Computed values

crystal, case, method, remark, result
amorphous SiO2 surface bearing 4.1 OH groups per nm², "reaction O-H* + Hf(NMe2)4 → O-Hf(NMe2)3* + HNMe2 (Hf(NMe2)4 = tetrakis(dimethylamido)hafnium) at a full inhibitor layer of (3-aminopropyl)triethoxysilane (bound by APTES + H* → SiC7H18NO2* + C2H6O; 1.4 per nm²), less one molecule per cell,, 1.45 nm² cell", rev-vdW-DF2//r2SCAN+rVV10, "not checked against measurements; from a constrained structure, not a true saddle; one patch of a glass that a learned potential made; the slab has a lower form", E_TS relative to the separated reactants -0.97 eV
a-Si3N4 with 4.3 NH2/nm² and 4.3 NH/nm², "reaction N-H* + HfCp(NMe2)3 → N-Hf(C5H5)(NMe2)2* + HNMe2 (HfCp(NMe2)3 = (cyclopentadienyl)tris(dimethylamido)hafnium) at a full inhibitor layer of 2,2,6,6-tetramethyl-3,5-heptanedione (enol) (bound by Hthd + NH2* → C11H19O2* + NH3; 1.7 per nm²), less one molecule per cell,, 1.16 nm² cell", ωB97M-V//r2SCAN+rVV10, not checked against measurements; its edge-sharing tetrahedra may be unusually reactive; one patch of a glass that a learned potential made; the reference layer relaxed to a lower form; the slab has a lower form, "E_TS relative to the separated reactants -0.10 eV; reaction barrier from the adsorbed state 0.97 eV; ΔE‡ shift of the TS level by the inhibitor (inhibited − uninhibited, best site on each) 0.44 eV; reaction energy before product desorption, relative to the separated reactants -0.69 eV; ΔE_r for non-interacting reactants going to non-interacting products -0.75 eV"
clean Ru(0001), "reaction Ru(EtCp)2 → C14H17Ru* + H* (by C-H scission; Ru(EtCp)2 = bis(ethylcyclopentadienyl)ruthenium) at a full inhibitor layer of 1,2,4-triazole (bound by triazole → C2H3N3*; 3.8 per nm²), 1.57 nm² cell", rev-vdW-DF2//r2SCAN+rVV10, "not checked against measurements; an unconfirmed saddle; the inhibitors move aside, over an unknown barrier", "E_TS relative to the separated reactants 0.42 eV; reaction barrier from the adsorbed state 1.13 eV; ΔE‡ shift of the TS level by the inhibitor (inhibited − uninhibited, best site on each) 2.26 eV"
clean W(110), "reaction [C2H5O]* + HfCp(NMe2)3 → NMe2* + [C2H5O]Hf(C5H5)(NMe2)2 (HfCp(NMe2)3 = (cyclopentadienyl)tris(dimethylamido)hafnium) at a full inhibitor layer of ethanol (bound by EtOH → C2H5O* + ½ H2; 6.7 per nm²), less one molecule per cell,, 1.48 nm² cell", r2SCAN+rVV10, "not checked against measurements; a structure isn't fully relaxed; from a constrained structure, not a true saddle; the reference layer relaxed to a lower form", E_TS relative to the separated reactants 3.18 eV; reaction barrier from the adsorbed state 3.98 eV
amorphous Al2O3 surface bearing 7.2 OH groups per nm², "reaction O-H* + AlMe3 → O-AlMe2* + CH4 (AlMe3 = trimethylaluminium) at a full inhibitor layer of bis(dimethylamino)dimethylsilane (bound by SiMe2(NMe2)2 + H* → SiC4H12N* + C2H7N; 1.8 per nm²), less one molecule per cell,, 1.11 nm² cell", r2SCAN+rVV10, not checked against measurements; one patch of a glass that a learned potential made; the slab has a lower form, "E_TS relative to the separated reactants -1.06 eV; reaction barrier from the adsorbed state 0.75 eV; ΔE‡ shift of the TS level by the inhibitor (inhibited − uninhibited, best site on each) 0.47 eV; reaction energy before product desorption, relative to the separated reactants -3.05 eV; ΔE_r for non-interacting reactants going to non-interacting products -2.79 eV"
amorphous HfO2 surface bearing 6.7 OH groups per nm², "reaction [C5H7O2]* + Ru(tmm)(CO)3 → [C5H7O2]Ru(tmm)(CO)2* + CO (Ru(tmm)(CO)3 = tricarbonyl(trimethylenemethane)ruthenium) at a full inhibitor layer of acetylacetone (enol) (bound by Hacac + OH* → C5H7O2* + H2O; 3.3 per nm²), 1.19 nm² cell", r2SCAN+rVV10, not checked against measurements; one patch of a glass that a learned potential made, "E_TS relative to the separated reactants 1.82 eV; reaction barrier from the adsorbed state 2.36 eV; reaction energy before product desorption, relative to the separated reactants 1.34 eV; ΔE_r for non-interacting reactants going to non-interacting products 1.42 eV"